Simulation summary

With RPBE at r2SCAN's lattice, we obtain for S on O's site next to interstitial O in alpha-quartz SiO2 (P3221) (charge +1, C1 symmetry) a bond length O-S (at the defect) of 1.604 Å.